Simulation summary

gas-phase dissociative ionization e⁻ + In(tBu)2 → In(tBu) + tBu⁺ + 2 e⁻ | ωB97M-V//ωB97X-D3(BJ) (remark: not checked against measurements) | thermochemical threshold energy at 0 K 7.34 eV